Calculated properties

At the DFT-PBEsol level, interstitial C at the Σ9 (221)[1-10] symmetric tilt grain boundary in CsCl-type RuAl (1.25 solute atoms per nm²) (remark: not checked against measurements) shows an energy of segregation from the same kind of site in bulk RuAl to the most stable site (negative if bound) of -0.97 eV.